Relaxed structures from a DFT study of interstitial Si at the Si core of the Lomer edge dislocation in SiC (F-43m)

They can include metastable forms and reference structures, such as a clean host or a free molecule. Learned potentials proposed many of the starting structures, and made any amorphous part.

The defect in the dipole's cell (C280Si281, charge -1, net moment 1 μB), relaxed in r2SCAN:
561
Lattice="15.3561 -15.482 -1.5404 15.3562 15.482 1.5401 0 0 12.3218" pbc="T T T"
Si 15.275 -13.83 -0.001
C 13.889 -12.654 -0.001
C 16.908 -12.737 -0.001
Si 18.824 -9.451 0.001
Si 15.741 -9.397 0
Si 12.733 -9.314 0
Si 9.728 -9.201 0
C 20.429 -8.352 0.009
C 14.273 -8.261 0
C 17.311 -8.309 0
C 8.19 -8.187 0
C 11.269 -8.201 0
Si 6.649 -5.147 0
Si 9.722 -5.144 0.001
Si 12.731 -5.059 0.002
Si 15.735 -4.991 0
Si 18.824 -4.954 0.001
Si 21.968 -4.886 0.001
Si 25.12 -4.884 0.001
C 8.185 -4.16 0.001
C 5.171 -4.056 -0.001
C 11.193 -4.042 0.003
C 14.172 -3.908 0.001
C 17.222 -3.865 0
C 20.343 -3.796 0
C 26.741 -3.795 0
C 23.542 -3.697 0
Si 7.001 -1.008 0
Si 9.319 -0.983 0.006
Si 4.054 -0.764 -0.011
Si 12.245 -0.695 0.018
Si 1.072 -0.603 -0.001
Si 15.277 -0.589 0
Si 18.37 -0.519 0
Si 28.706 -0.523 -0.001
Si 21.555 -0.366 0
Si 25.527 -0.367 0
C 10.595 0.336 0.039
C 15.032 -14.917 1.54
Si 14.063 -11.565 1.539
Si 17.107 -11.642 1.536
C 18.755 -10.572 1.536
C 15.655 -10.49 1.54
C 12.672 -10.371 1.54
Si 8.188 -7.173 1.539
Si 11.27 -7.177 1.54
Si 14.284 -7.191 1.54
Si 17.325 -7.197 1.54
Si 20.434 -7.208 1.543
Si 23.55 -7.21 1.544
C 6.642 -6.168 1.539
C 9.734 -6.166 1.539
C 12.776 -6.111 1.54
C 15.79 -6.084 1.541
C 18.867 -6.078 1.542
C 21.99 -6.04 1.542
Si 8.179 -3.148 1.54
Si 5.235 -3.009 1.54
Si 11.112 -2.989 1.542
Si 14.052 -2.827 1.545
Si 17.104 -2.762 1.541
Si 20.261 -2.671 1.54
Si 26.82 -2.671 1.541
Si 23.541 -2.541 1.541
C 6.757 -2.035 1.54
C 9.587 -2.013 1.542
C 3.862 -1.808 1.549
C 15.481 -1.676 1.542
C 18.57 -1.616 1.541
C 28.506 -1.62 1.54
C 21.775 -1.483 1.54
C 25.305 -1.483 1.54
Si 5.942 1.25 1.528
C 7.7 1.503 1.504
Si 2.958 1.566 1.537
Si 13.404 1.601 1.54
Si 16.452 1.661 1.54
Si 19.454 1.757 1.54
Si 27.631 1.756 1.539
Si 22.258 2.086 1.54
Si 24.829 2.085 1.54
C 4.646 2.607 1.538
C 11.754 2.67 1.544
C 14.827 2.758 1.541
C 17.843 2.83 1.54
C 20.71 3.051 1.54
C 26.377 3.051 1.54
C 23.544 3.324 1.54
Si 12.932 6.05 1.543
Si 16.001 6.089 1.541
Si 19.004 6.168 1.54
Si 22.007 6.281 1.54
C 8.202 7.112 1.547
C 11.336 7.159 1.55
C 14.436 7.184 1.541
C 17.466 7.222 1.54
C 20.467 7.281 1.54
Si 18.991 10.412 1.539
Si 12.908 10.533 1.541
Si 15.988 10.484 1.539
C 14.503 11.615 1.54
C 17.543 11.557 1.537
C 12.469 -1.769 1.552
Si 10.322 1.487 1.55
C 8.675 2.543 1.614
Si 6.621 5.95 1.557
Si 9.808 5.99 1.559
Si 15.296 -13.828 3.078
C 13.905 -12.654 3.08
C 16.949 -12.733 3.079
Si 18.827 -9.453 3.075
Si 15.743 -9.398 3.079
Si 12.734 -9.315 3.08
Si 9.728 -9.201 3.08
C 20.434 -8.363 3.077
C 14.274 -8.262 3.08
C 17.313 -8.31 3.079
C 8.189 -8.188 3.079
C 11.269 -8.202 3.079
Si 6.649 -5.15 3.079
Si 9.722 -5.147 3.078
Si 12.73 -5.061 3.079
Si 15.735 -4.991 3.082
Si 18.821 -4.951 3.08
Si 21.967 -4.885 3.081
Si 25.12 -4.882 3.082
C 8.185 -4.163 3.077
C 5.171 -4.059 3.079
C 11.193 -4.045 3.077
C 14.172 -3.91 3.083
C 17.22 -3.863 3.081
C 20.342 -3.795 3.081
C 26.741 -3.793 3.082
C 23.542 -3.696 3.081
Si 7.008 -1.014 3.079
Si 9.309 -0.985 3.077
Si 4.093 -0.737 3.102
Si 12.213 -0.675 3.084
Si 1.085 -0.6 3.08
Si 15.266 -0.586 3.081
Si 18.365 -0.519 3.081
Si 28.712 -0.522 3.08
Si 21.553 -0.366 3.081
Si 25.529 -0.367 3.08
C 5.718 0.274 3.121
C 10.521 0.385 3.081
C 2.731 0.482 3.082
C 13.607 0.51 3.081
C 16.684 0.572 3.081
C 19.771 0.671 3.081
C 27.309 0.67 3.08
C 22.725 1.069 3.08
C 24.359 1.068 3.08
Si 8.312 3.64 3.116
Si 4.892 3.723 3.067
Si 11.53 3.774 3.086
Si 14.64 3.852 3.08
Si 17.675 3.919 3.08
Si 20.617 4.103 3.08
Si 26.474 4.103 3.08
Si 23.545 4.29 3.08
C 6.614 4.755 3.07
C 9.86 4.84 3.105
C 13.014 4.938 3.085
C 16.09 4.998 3.082
C 19.066 5.112 3.08
C 22.018 5.274 3.08
C 25.073 5.274 3.08
Si 11.313 8.293 3.089
Si 14.412 8.291 3.083
Si 17.448 8.289 3.081
Si 20.463 8.303 3.08
C 9.747 9.447 3.084
C 12.872 9.414 3.085
C 15.942 9.396 3.082
C 18.954 9.365 3.08
Si 17.651 12.631 3.085
Si 14.614 12.714 3.081
C 16.228 13.791 3.081
C 15.051 -14.913 4.62
Si 14.067 -11.565 4.62
Si 17.114 -11.639 4.619
C 18.753 -10.568 4.618
C 15.658 -10.491 4.62
C 12.673 -10.371 4.62
Si 8.189 -7.174 4.619
Si 11.27 -7.178 4.619
Si 14.284 -7.192 4.619
Si 17.325 -7.198 4.619
Si 20.433 -7.209 4.616
Si 23.545 -7.213 4.62
C 6.643 -6.17 4.618
C 9.734 -6.167 4.618
C 12.776 -6.112 4.619
C 15.791 -6.086 4.62
C 18.867 -6.079 4.618
C 21.988 -6.041 4.62
Si 8.183 -3.155 4.615
Si 5.238 -3.021 4.623
Si 11.118 -3 4.617
Si 14.046 -2.822 4.621
Si 17.102 -2.762 4.621
Si 20.259 -2.671 4.621
Si 26.823 -2.67 4.622
Si 23.541 -2.541 4.621
C 6.754 -2.051 4.621
C 9.602 -2.027 4.612
C 3.882 -1.8 4.636
C 12.456 -1.758 4.621
C 15.475 -1.674 4.622
C 18.567 -1.615 4.621
C 28.512 -1.617 4.621
C 21.774 -1.483 4.621
C 25.308 -1.483 4.621
Si 6.162 1.394 4.589
Si 10.163 1.444 4.611
Si 3.017 1.576 4.613
Si 13.346 1.596 4.619
Si 16.431 1.66 4.62
Si 19.446 1.758 4.62
Si 27.64 1.756 4.62
Si 22.256 2.086 4.62
Si 24.831 2.085 4.62
C 8.228 2.419 4.593
C 4.747 2.641 4.616
C 11.626 2.661 4.621
C 14.781 2.757 4.621
C 17.826 2.83 4.621
C 26.382 3.05 4.62
C 20.705 3.05 4.62
C 23.544 3.323 4.62
Si 6.627 5.925 4.614
Si 9.791 5.969 4.634
Si 12.922 6.048 4.625
Si 15.995 6.088 4.621
Si 19.001 6.167 4.62
Si 22.006 6.28 4.62
C 8.196 7.105 4.622
C 11.323 7.15 4.631
C 14.43 7.182 4.624
C 17.462 7.22 4.621
C 20.466 7.28 4.62
Si 18.991 10.411 4.62
Si 12.909 10.536 4.624
Si 15.988 10.484 4.624
C 14.505 11.616 4.623
C 17.544 11.556 4.626
Si 8.196 3.563 6.127
Si 15.299 -13.828 6.161
C 13.906 -12.654 6.16
C 16.952 -12.732 6.16
Si 15.741 -9.398 6.16
Si 18.821 -9.449 6.159
Si 12.733 -9.315 6.16
Si 9.728 -9.201 6.16
C 20.423 -8.351 6.153
C 14.273 -8.262 6.16
C 17.31 -8.309 6.16
C 8.189 -8.188 6.16
C 11.269 -8.201 6.16
Si 6.651 -5.154 6.159
Si 9.725 -5.15 6.158
Si 12.734 -5.065 6.159
Si 15.736 -4.993 6.159
Si 18.824 -4.955 6.16
Si 21.966 -4.887 6.161
Si 25.118 -4.884 6.161
C 8.188 -4.167 6.156
C 5.171 -4.066 6.161
C 11.197 -4.05 6.158
C 14.173 -3.911 6.158
C 17.222 -3.866 6.161
C 20.342 -3.796 6.161
C 26.742 -3.794 6.161
C 23.541 -3.697 6.161
Si 7.026 -1.042 6.154
Si 9.334 -1.026 6.155
Si 4.15 -0.703 6.157
Si 12.207 -0.678 6.158
Si 1.107 -0.596 6.16
Si 15.26 -0.586 6.161
Si 18.362 -0.519 6.161
Si 28.721 -0.521 6.16
Si 21.553 -0.366 6.161
Si 25.531 -0.367 6.161
C 5.868 0.361 6.154
C 10.493 0.38 6.155
C 2.776 0.499 6.159
C 13.591 0.513 6.161
C 16.676 0.573 6.161
C 19.768 0.671 6.161
C 27.317 0.671 6.161
C 22.725 1.069 6.161
C 24.361 1.069 6.161
Si 4.898 3.749 6.154
Si 11.483 3.765 6.16
Si 14.62 3.85 6.161
Si 17.666 3.919 6.161
Si 20.614 4.103 6.16
Si 26.476 4.103 6.16
Si 23.545 4.29 6.16
C 6.593 4.772 6.155
C 9.795 4.79 6.159
C 12.985 4.925 6.162
C 16.077 4.994 6.161
C 19.06 5.111 6.16
C 22.017 5.273 6.16
C 25.073 5.273 6.16
Si 11.308 8.29 6.164
Si 14.409 8.289 6.163
Si 17.446 8.287 6.161
Si 20.463 8.302 6.16
C 9.743 9.446 6.162
C 12.869 9.413 6.164
C 15.939 9.393 6.163
C 18.953 9.363 6.16
Si 17.661 12.636 6.168
Si 14.62 12.717 6.162
C 16.241 13.796 6.163
C 8.204 2.414 7.646
C 15.04 -14.916 7.7
Si 14.063 -11.565 7.701
Si 17.105 -11.639 7.702
C 18.746 -10.567 7.701
C 15.653 -10.49 7.7
C 12.671 -10.37 7.7
Si 8.19 -7.174 7.7
Si 11.271 -7.178 7.701
Si 14.285 -7.192 7.7
Si 17.325 -7.198 7.701
Si 20.435 -7.213 7.702
Si 23.545 -7.215 7.701
C 6.644 -6.17 7.7
C 9.735 -6.166 7.701
C 12.777 -6.112 7.7
C 15.79 -6.085 7.7
C 18.869 -6.082 7.702
C 21.989 -6.043 7.702
Si 8.187 -3.166 7.699
Si 5.243 -3.021 7.698
Si 11.124 -3.007 7.699
Si 14.053 -2.829 7.696
Si 17.105 -2.764 7.7
Si 20.26 -2.672 7.701
Si 26.824 -2.671 7.701
Si 23.542 -2.542 7.701
C 6.765 -2.049 7.698
C 9.601 -2.037 7.699
C 3.896 -1.79 7.688
C 12.468 -1.772 7.69
C 15.479 -1.676 7.7
C 18.568 -1.616 7.701
C 28.515 -1.617 7.7
C 21.775 -1.483 7.701
C 25.309 -1.483 7.701
Si 6.187 1.409 7.696
Si 10.175 1.429 7.699
Si 3.022 1.58 7.701
Si 13.348 1.592 7.703
Si 16.43 1.659 7.702
Si 19.446 1.758 7.701
Si 27.641 1.757 7.701
Si 22.256 2.086 7.701
Si 24.831 2.086 7.701
C 4.755 2.645 7.699
C 11.619 2.657 7.701
C 14.779 2.757 7.702
C 17.825 2.83 7.701
C 20.705 3.05 7.701
C 26.383 3.05 7.701
C 23.544 3.324 7.701
Si 6.607 5.951 7.689
Si 9.773 5.959 7.691
Si 12.913 6.042 7.701
Si 15.991 6.086 7.7
Si 19 6.167 7.7
Si 22.006 6.28 7.7
C 8.188 7.108 7.699
C 11.313 7.142 7.696
C 14.423 7.177 7.701
C 17.459 7.218 7.7
C 20.465 7.279 7.7
Si 18.991 10.406 7.701
Si 12.909 10.535 7.702
Si 15.989 10.483 7.702
C 14.507 11.617 7.702
C 17.546 11.554 7.702
Si 8.187 3.669 9.121
Si 15.279 -13.83 9.242
C 13.893 -12.654 9.241
C 16.919 -12.734 9.241
Si 18.824 -9.453 9.245
Si 15.741 -9.397 9.241
Si 12.733 -9.314 9.241
Si 9.728 -9.201 9.241
C 20.432 -8.363 9.246
C 14.272 -8.261 9.241
C 17.311 -8.309 9.242
C 8.19 -8.187 9.241
C 11.269 -8.2 9.241
Si 6.651 -5.152 9.241
Si 9.725 -5.148 9.242
Si 12.734 -5.063 9.242
Si 15.736 -4.992 9.241
Si 18.824 -4.955 9.242
Si 21.967 -4.888 9.242
Si 25.12 -4.885 9.241
C 8.188 -4.165 9.243
C 5.171 -4.064 9.237
C 11.198 -4.048 9.242
C 14.174 -3.909 9.24
C 17.223 -3.866 9.241
C 20.343 -3.797 9.241
C 26.742 -3.795 9.24
C 23.542 -3.698 9.241
Si 7.013 -1.036 9.24
Si 9.346 -1.022 9.242
Si 4.117 -0.723 9.222
Si 12.24 -0.7 9.226
Si 1.094 -0.599 9.241
Si 15.272 -0.589 9.241
Si 18.367 -0.519 9.241
Si 28.715 -0.522 9.241
Si 21.554 -0.367 9.241
Si 25.53 -0.367 9.241
C 5.784 0.309 9.206
C 10.575 0.328 9.212
C 2.752 0.491 9.238
C 13.614 0.504 9.24
C 16.686 0.571 9.241
C 19.772 0.671 9.241
C 27.313 0.67 9.241
C 22.726 1.069 9.241
C 24.36 1.069 9.241
Si 4.883 3.743 9.243
Si 11.494 3.758 9.242
Si 14.627 3.85 9.242
Si 17.669 3.919 9.241
Si 20.615 4.103 9.241
Si 26.474 4.103 9.241
Si 23.545 4.29 9.241
C 6.568 4.806 9.222
C 9.812 4.816 9.226
C 12.989 4.925 9.242
C 16.08 4.995 9.241
C 19.062 5.112 9.241
C 22.017 5.274 9.241
C 25.073 5.274 9.241
Si 11.307 8.286 9.237
Si 14.408 8.287 9.239
Si 17.445 8.285 9.24
Si 20.463 8.301 9.24
C 9.743 9.443 9.241
C 12.867 9.41 9.239
C 15.938 9.391 9.239
C 18.952 9.36 9.24
Si 17.668 12.639 9.235
Si 14.623 12.717 9.24
C 16.247 13.798 9.239
C 15.02 -14.92 10.781
Si 14.06 -11.565 10.781
Si 17.099 -11.642 10.784
C 18.749 -10.571 10.784
C 15.651 -10.489 10.781
C 12.67 -10.37 10.781
Si 8.189 -7.172 10.782
Si 11.27 -7.177 10.782
Si 14.284 -7.191 10.782
Si 17.325 -7.197 10.782
Si 20.436 -7.212 10.785
Si 23.55 -7.213 10.785
C 6.643 -6.167 10.782
C 9.734 -6.165 10.783
C 12.776 -6.11 10.783
C 15.79 -6.084 10.782
C 18.869 -6.081 10.782
C 21.991 -6.042 10.783
Si 8.183 -3.151 10.784
Si 5.235 -3.018 10.775
Si 11.122 -2.997 10.783
Si 14.053 -2.826 10.782
Si 17.107 -2.764 10.781
Si 20.262 -2.672 10.781
Si 26.821 -2.672 10.781
Si 23.542 -2.542 10.781
C 6.754 -2.045 10.776
C 9.602 -2.022 10.787
C 3.866 -1.81 10.759
C 12.47 -1.765 10.782
C 15.484 -1.678 10.781
C 18.571 -1.617 10.781
C 28.507 -1.62 10.78
C 21.776 -1.483 10.781
C 25.306 -1.484 10.781
Si 5.965 1.283 10.8
Si 10.367 1.326 10.79
Si 2.971 1.571 10.787
Si 13.391 1.59 10.784
Si 16.446 1.658 10.782
Si 19.452 1.757 10.782
Si 27.633 1.756 10.782
Si 22.257 2.086 10.781
Si 24.83 2.086 10.781
Si 8.162 2.191 10.848
C 4.673 2.631 10.783
C 11.695 2.652 10.783
C 14.809 2.757 10.782
C 17.837 2.83 10.781
C 20.708 3.051 10.781
C 26.379 3.051 10.781
C 23.544 3.324 10.781
Si 6.625 5.933 10.791
Si 9.79 5.972 10.774
Si 12.924 6.046 10.779
Si 15.997 6.088 10.781
Si 19.003 6.168 10.781
Si 22.007 6.281 10.781
C 8.196 7.106 10.784
C 11.324 7.148 10.775
C 14.431 7.181 10.779
C 17.463 7.22 10.781
C 20.467 7.281 10.781
Si 18.991 10.407 10.778
Si 12.908 10.532 10.779
Si 15.988 10.482 10.777
C 14.505 11.615 10.779
C 17.545 11.554 10.772
C 5.646 0.22 12.303
C 2.706 0.474 12.319
C 13.629 0.503 12.324
C 16.694 0.57 12.322
C 19.776 0.67 12.322
C 27.304 0.669 12.321
C 22.726 1.069 12.321
C 24.358 1.068 12.321
Si 4.878 3.717 12.336
Si 11.544 3.766 12.326
Si 14.647 3.851 12.324
Si 17.678 3.919 12.322
Si 20.618 4.103 12.322
Si 26.473 4.103 12.321
Si 23.546 4.29 12.321
C 9.884 4.871 12.332
C 13.019 4.937 12.32
C 16.094 4.999 12.321
C 19.067 5.113 12.321
C 22.019 5.275 12.321
C 25.073 5.275 12.321
Si 11.311 8.288 12.321
Si 14.412 8.29 12.32
Si 17.448 8.288 12.321
Si 20.464 8.303 12.321
C 9.746 9.444 12.322
C 12.87 9.411 12.32
C 15.942 9.395 12.319
C 18.954 9.365 12.321
Si 17.652 12.63 12.31
Si 14.615 12.714 12.32
C 16.231 13.792 12.318
C 6.592 4.793 12.365
Si 8.313 3.759 12.473
